Within DFT (PBEsol), LiLaAg2 (P4/mmm) is found to have a second-order elastic constant C13 of 39.68 GPa, a second-order elastic constant C33 of 58.73 GPa, a second-order elastic constant C44 of 26.13 GPa, a νH of 0.333, a polycrystalline longitudinal elastic wave velocity vl of 3.276 km/s and a polycrystalline transverse sound velocity of 1.638 km/s.

Within DFT (PBEsol), TiMoN2 (P-6m2) is found to have a second-order elastic constant C13 of 146.1 GPa, a second-order elastic constant C33 of 762.4 GPa, a second-order elastic constant C44 of 222.2 GPa, a νH of 0.221, a polycrystalline longitudinal elastic wave velocity vl of 9.267 km/s and a polycrystalline transverse sound velocity of 5.547 km/s.

Within DFT (PBE), trigonal In3PAsSb (P3m1) (remark: doubtful) is found to have a second-order elastic constant C13 of 24.72 GPa, a second-order elastic constant C33 of 91.35 GPa and a second-order elastic constant C44 of 21.30 GPa.

Within r²SCAN+rVV10, Pb3BrI5 (P3m1) is found to have a second-order elastic constant C13 of 9.98 GPa, a second-order elastic constant C33 of 18.90 GPa, a second-order elastic constant C44 of 6.07 GPa and a νH of 0.303.

trigonal MgCd2ZnS4 (P3m1) was studied in DFT (PBEsol), where its second-order elastic constant C13 equals 45.06 GPa, its second-order elastic constant C33 equals 108.6 GPa, its second-order elastic constant C44 equals 16.40 GPa, its νH equals 0.359, its polycrystalline longitudinal elastic wave velocity vl equals 4.697 km/s and its polycrystalline transverse sound velocity equals 2.200 km/s.

Within DFT (PBEsol), trigonal ordered Hg0.5Mg0.5S (P3m1) is found to have a second-order elastic constant C13 of 42.43 GPa, a second-order elastic constant C33 of 88.82 GPa and a second-order elastic constant C44 of 13.70 GPa.

tetragonal HfSnSi2O8 (I-4m2) was studied in DFT (PBE), where its second-order elastic constant C13 equals 138.2 GPa, its second-order elastic constant C33 equals 435.9 GPa and its second-order elastic constant C44 equals 91.96 GPa.

Within DFT (PBE), trigonal calcium magnesium nitride (CaMg2N2) (P-3m1) is found to have a second-order elastic constant C13 of 51.67 GPa, a second-order elastic constant C33 of 168.3 GPa, a second-order elastic constant C44 of 85.62 GPa, a νH of 0.209, a polycrystalline longitudinal elastic wave velocity vl of 8.291 km/s and a polycrystalline transverse sound velocity of 5.027 km/s.

trigonal ordered ZnSe0.5Te0.5 (P3m1) was studied in DFT (LDA), where its second-order elastic constant C13 equals 35.06 GPa, its second-order elastic constant C33 equals 121.1 GPa, its second-order elastic constant C44 equals 22.58 GPa, its νH equals 0.305, its polycrystalline longitudinal elastic wave velocity vl equals 4.147 km/s and its polycrystalline transverse sound velocity equals 2.197 km/s.

rhombohedral ordered Mg0.5Zn0.5Se (R3m) was studied in DFT (PBE), where its second-order elastic constant C13 equals 30.98 GPa, its second-order elastic constant C33 equals 90.80 GPa and its second-order elastic constant C44 equals 16.77 GPa.

Within DFT (PBEsol), NbTaN2 (P-3m1) is found to have a second-order elastic constant C13 of 162.7 GPa, a second-order elastic constant C33 of 828.2 GPa, a second-order elastic constant C44 of 284.5 GPa, an intraband plasma frequency ωp (isotropic average) of 4.568 eV, an unscreened plasma energy in the basal plane of 4.737 eV and a free-carrier plasma energy in the c direction of 4.208 eV.

SnSiC2 (P3m1) was studied in DFT (r2SCAN), where its second-order elastic constant C13 equals 58.26 GPa, its second-order elastic constant C33 equals 436.5 GPa, its second-order elastic constant C44 equals 99.80 GPa, its νH equals 0.208, its empirically predicted hardness HV equals 18.87 GPa and its polycrystalline longitudinal elastic wave velocity vl equals 7.918 km/s.